First-principles data

W_i (intralayer) in free-standing monolayer 2H-WTe<sub>2</sub>
functional: r²SCAN+rVV10
remark: such values missed their lab check
transition level above valence band (-1/-2): 1.76 eV
transition level below conduction band (-1/-2): -0.59 eV
transition level relative to the vacuum level (-1/-2): -3.11 eV

am-Ga<sub>2</sub>O<sub>3</sub>, O atom (bonded to 3 Ga; 3.55 Å from the defect) at interstitial H (charge -1; as H on metal; nearest metals Ga at 1.6 Å, Ga at 2.3 Å, Ga at 2.6 Å, Ga at 2.7 Å and Ga at 3.1 Å)
functional: HSE06 on r²SCAN geometries
remark: such values missed their lab check; a learned potential made the glass; usually not the lowest form at this charge; includes a lasting rearrangement of the glass
quadrupole coupling C_Q of ¹⁷O: 6.55 MHz